Computed values

SbOF₃ (P1̄), fluorine vacancy, Wyckoff site 2i, x = 0.4, y = 0.13, z = 0.27 / r²SCAN+rVV10 with HSE06 band edges / unpaired electrons (charge +1): 0.00 / unpaired electrons (charge 0): 1 / unpaired electrons (charge -1): 0.00
LaSbS2Br2 (P21/c), Eu on La's site, site 4e at 0.38 0.62 0.26 / r²SCAN+rVV10 with HSE06 band edges / unpaired electrons (charge 0): 6 / unpaired electrons (charge -1): 7
Ca₃SbBO₃ (P6₃/mmc), lanthanum substitutional on calcium, Wyckoff site 2b, x = 0, y = 0, z = 0.25 / r²SCAN with HSE06 band edges (remark: further charges may be stable) / unpaired electrons (charge +1): 0.00 / unpaired electrons (charge 0): 1
chalcopyrite GaInP₂, manganese substitutional on gallium / r²SCAN with HSE06 band edges (remark: further charges may be stable) / unpaired electrons (charge 0): 4 / unpaired electrons (charge -1): 5
ZnCd₃Se₄ (P4̄3m), nitrogen substitutional on selenium / r²SCAN+rVV10 with HSE06 band edges (remark: further charges may be stable) / unpaired electrons (charge 0): 1 / unpaired electrons (charge -1): 0.00
AuCl (I4₁/amd), sulfur substitutional on chlorine / r²SCAN+rVV10 with HSE06 band edges / unpaired electrons (charge 0): 1 / unpaired electrons (charge -1): 0.00
Mg₅BaAs₄ (P3̄m1), arsenic vacancy, Wyckoff 2d, x = 1/3, y = 2/3, z = 0.39 / r²SCAN with HSE06 band edges (remark: further charges may be stable) / unpaired electrons (charge +3): 0.00 / unpaired electrons (charge +2): 1 / unpaired electrons (charge +1): 0.00
CuBi₂KS₄ (Cmc2₁), potassium antisite on the copper site / r²SCAN with HSE06 band edges / unpaired electrons (charge +1): 1 / unpaired electrons (charge 0): 0.00
stibiocolumbite (NbSbO₄), tungsten substitutional on niobium / r²SCAN with HSE06 band edges (remark: further charges may be stable) / unpaired electrons (charge +1): 0.00 / unpaired electrons (charge 0): 1 / unpaired electrons (charge -1): 2
GaScMgO₄ (Imma), magnesium antisite on the scandium site / r²SCAN with HSE06 band edges (remark: further charges may be stable) / unpaired electrons (charge 0): 1 / unpaired electrons (charge -1): 0.00
GaInS₃ (Cmc2₁), sulfur vacancy, at (0, 0.06, 0.71), Wyckoff 4a / r²SCAN+rVV10 with HSE06 band edges (remark: further charges may be stable) / unpaired electrons (charge +2): 0.00 / unpaired electrons (charge 0): 0.00 / unpaired electrons (charge -1): 1 / unpaired electrons (charge -2): 0.00
HfZrO4 (Cmmm), Ge on Zr's site / r²SCAN with HSE06 band edges / unpaired electrons (charge +1): 1 / unpaired electrons (charge 0): 0.00 / unpaired electrons (charge -2): 0.00
delafossite RhCuO₂, oxygen vacancy / r²SCAN with HSE06 band edges (remark: further charges may be stable) / unpaired electrons (charge 0): 0.00 / unpaired electrons (charge -1): 1
ZnTmCsSe₃ (Cmcm), zinc vacancy / r²SCAN+rVV10 with HSE06 band edges (remark: further charges may be stable) / unpaired electrons (charge +2): 0.00 / unpaired electrons (charge 0): 0.00 / unpaired electrons (charge -1): 1 / unpaired electrons (charge -2): 0.00
luzonite-type Ga₃InAs₄, indium vacancy / r²SCAN+rVV10 with HSE06 band edges (remark: further charges may be stable) / unpaired electrons (charge +1): 0.00 / unpaired electrons (charge -1): 2 / unpaired electrons (charge -2): 1 / unpaired electrons (charge -3): 0.00
Ti₄Ba₂O₉F₂ (C2/m), lanthanum substitutional on barium / r²SCAN with HSE06 band edges (remark: further charges may be stable) / unpaired electrons (charge +1): 0.00 / unpaired electrons (charge 0): 1